At the MACE-MPA-0 (machine-learned potential) level, CoCu (P-6m2) shows a C44 of 46.97 GPa. At the rigid-ion Morse (force field) level, BaO6SrZr2 (I-42m) shows a C44 of 77.80 GPa, a Poisson's ratio (Hill) of 0.244, a longitudinal sound speed in the polycrystalline material of 7.081 km/s, a polycrystalline shear wave velocity of 4.121 km/s and an elastic Debye temperature θ_D of 558.0 K. According to PBEsol, indium fluoride (R-3m) has a C44 of 74.02 GPa, a Poisson's ratio (Hill) of 0.331, a longitudinal sound speed in the polycrystalline material of 5.923 km/s, a polycrystalline shear wave velocity of 2.980 km/s and an elastic Debye temperature θ_D of 381.0 K. According to PET-OMat-S (machine-learned potential), C3Nb2Ta (P-3m1) has a C44 of 199.9 GPa, a Poisson's ratio (Hill) of 0.263, a longitudinal sound speed in the polycrystalline material of 7.243 km/s, a polycrystalline shear wave velocity of 4.106 km/s and an elastic Debye temperature θ_D of 604.5 K. According to PET-OMat-S (machine-learned potential), Cd3Hg3S2Se4 (P3m1) has a C44 of 13.28 GPa and a Poisson's ratio (Hill) of 0.350. According to PET-OMat-S (machine-learned potential), Ni3Pd (P4/mmm) has a C44 of 112.8 GPa and a Poisson's ratio (Hill) of 0.319. According to PET-OMat-S (machine-learned potential), Al6CuNi2Pt (P3m1) has a C44 of 72.60 GPa, a Poisson's ratio (Hill) of 0.255, a longitudinal sound speed in the polycrystalline material of 6.122 km/s, a polycrystalline shear wave velocity of 3.510 km/s and an elastic Debye temperature θ_D of 473.2 K. At the PET-OMat-S (machine-learned potential) level, MoGeSi (I4mm) shows a C44 of 147.5 GPa. According to PET-OMat-S (machine-learned potential), C3Si2Ti (P6_3mc) has a C44 of 51.36 GPa and a Poisson's ratio (Hill) of 0.284. At the PET-OMat-S (machine-learned potential) level, TaNbC2 (P-6m2) shows a C44 of 104.6 GPa. According to SevenNet-0 (machine-learned potential), CCaO2Sc2 (I4/mmm) has a C44 of 42.88 GPa. At the MACE-MPA-0 (machine-learned potential) level, Co2ZnSn (P4/mmm) shows a C44 of 79.36 GPa. According to PBE, Al2NP (P3m1) (remark: doubtful) has a C44 of 51.88 GPa, a Poisson's ratio (Hill) of 0.285, a Vickers hardness (empirical model) of 8.416 GPa, a longitudinal sound speed in the polycrystalline material of 8.303 km/s, a polycrystalline shear wave velocity of 4.551 km/s and an elastic Debye temperature θ_D of 609.0 K. According to MACE-MPA-0 (machine-learned potential), CdGa2O4 (R3m) has a C44 of 24.33 GPa, a maximum phonon frequency at Γ (simulation cell) of 662.9 cm^-1, a Poisson's ratio (Hill) of 0.357, a longitudinal sound speed in the polycrystalline material of 5.279 km/s, a polycrystalline shear wave velocity of 2.490 km/s and an elastic Debye temperature θ_D of 359.5 K. At the PBEsol level, AgAuIn2O4 (P-6m2) shows a C44 of 13.72 GPa. At the PBE level, rhombohedral cadmium metastannate shows a C44 of 26.69 GPa, a Poisson's ratio (Hill) of 0.355, a longitudinal sound speed in the polycrystalline material of 5.191 km/s, a polycrystalline shear wave velocity of 2.463 km/s and an elastic Debye temperature θ_D of 345.5 K. Experimentally, CdSnO3 (perovskite structure, Pnma) has a longitudinal speed of sound of 6.33 km/s (polycrystal) and a transverse speed of sound of 3.38 km/s (polycrystal).